* rhombohedral cesium rhodium sulfide CsRhS2 (#166): HLE17 conduction-band effective mass 0.53 m_e
* LiAg2TaSe4 (I-4), -1.5% uniaxial strain along [100]: SG4 (remark: doubtful) conduction-band effective mass 0.77 m_e